DFT results

When GdScO3 (space group P3m1) (using the LaScO3 cell parameters) is calculated with PBEsol, the magnetization M is 1.40 Bohr magnetons per atom.

We ran LDA on body-centered cubic Ir (remark: doubtful) and found that its magnetization M is 0.00 Bohr magnetons per atom.

When Ru3Fe3S8 (space group R-3m) is calculated with revPBE, the magnetization M is 0.40 Bohr magnetons per atom.

When Co2Os2O7 (space group Fd-3m) is calculated with PBE+U, the magnetization M is 0.36 Bohr magnetons per atom.

We ran PBEsol+U on fluorite PrO2 (space group Fm-3m) (at 12 GPa) and found that its magnetization M is 0.33 Bohr magnetons per atom.

When Mn2SSe (space group P-6m2) (15 GPa) is calculated with PBE, the magnetization M is 0.00 Bohr magnetons per atom.

When Li2CuF4 (space group P21/c) is calculated with PBE+D3(BJ), the magnetization M is 0.14 Bohr magnetons per atom.

When CuV2O6 (space group P-1) (-0.75% biaxial strain in the (010) plane) is calculated with PBEsol, the magnetization M is 0.11 Bohr magnetons per atom.

When a two-dimensional structure of TaVS2Se2 is calculated with PBEsol, the magnetization M is 0.17 Bohr magnetons per atom.

We ran LDA on PrHg2 (space group P6/mmm) (remark: not the ground state) and found that its magnetization M is 0.83 Bohr magnetons per atom.

We ran vdW-DF-cx on WVSe4 (space group P-6m2) and found that its magnetization M is 0.14 Bohr magnetons per atom.

We ran PBEsol on Nb2Al3Co3 (space group P-4m2) (remark: doubtful) and found that its magnetization M is 0.23 Bohr magnetons per atom.

We ran PBE on KFe2S6 (space group Fd-3m) (8 GPa) (remark: not the ground state) and found that its magnetization M is 0.29 Bohr magnetons per atom.

When MnFe2Pd4Pt5 (space group Pmm2) (+2% uniaxial strain along [010]) is calculated with PBE, the magnetization M is 1.07 Bohr magnetons per atom.

When CrFeCuGa (space group P4mm) is calculated with LDA, the magnetization M is 0.00 Bohr magnetons per atom.

When SrPbRu2O6 (space group I-42m) (+2.4% (100) biaxial strain) is calculated with PBE, the magnetization M is 0.37 Bohr magnetons per atom.